DFT results

[PBEsol] cubic strontium fluoride (SrF2) (Fm-3m), CaF2-type, under pure shear stress on (111) along [11-2] (remark: not checked against measurements; in r2SCAN an instability sets in before the peak): engineering shear strain γm corresponding to the stress maximum = 28 %